C16Cl8N2 [P-1] by HSE06+D3(BJ) (remark: without LO-TO splitting) -> highest Γ-point phonon frequency 2333 cm-1
Y2Ni3InGe4 [P-4m2] by vdW-DF-cx (remark: doubtful) -> density of states N(E) averaged over approximately E_F ± 0.2 eV 0.339 states/eV per atom
ordered Ta0.5Nb0.5Mo6 [R-3], +1.5% biaxial strain in the (0001) plane by HSE -> calculated E_gap 0.00 eV
Na2OsCl6 [R-3], -0.5% biaxial strain in the (0001) plane by r2SCAN+rVV10 -> magnetic moment 0.22 μB/atom
AsIn2AlO6 [R3] by r²SCAN -> density ρ 5.954 g/cm^3, average nearest-neighbor distance 1.898 angstrom, a 5.234 angstrom, unit-cell parameter c 15.08 angstrom, mean distance d_avg of the 6 nearest atoms from the As site 2.307 angstrom
SnGe [C2/m], -1.6% biaxial strain in the (001) plane by PET-MAD-S 1.6 (machine-learned potential) -> V/N 28.4 Å³/atom
Nb3Au2 [I4/mmm], +1% biaxial strain in the (001) plane, other dimensions held by r²SCAN -> density of states N(E) averaged over approximately E_F ± 0.2 eV 0.654 states/eV per atom, E_strained − E_unstrained 4.119 meV/atom, half-trace of the in-plane stress tensor (compression negative) 3.983 GPa
V5Te4 [I4/m], +0.75% shear strain between [001] and [110] by r²SCAN (remark: doubtful: the cells may be in different spin or electronic states, so their differences needn't come from the stated change) -> magnetic moment 0.17 μB/atom
Mo4Rh8Co3Ru [Cm] by r²SCAN -> mean distance d_avg of the 12 nearest atoms from the Ru site 2.682 angstrom
YOI [R-3m], +2.4% biaxial strain in the (0001) plane by r2SCAN+D3(BJ) -> V/N 24.3 Å³/atom
ZrCoSi [P6_3mc] by r²SCAN -> density of states N(E) averaged over approximately E_F ± 0.2 eV 0.774 states/eV per atom
In5GaP6 [P3m1] by r²SCAN -> heat of formation -0.37 eV atom⁻¹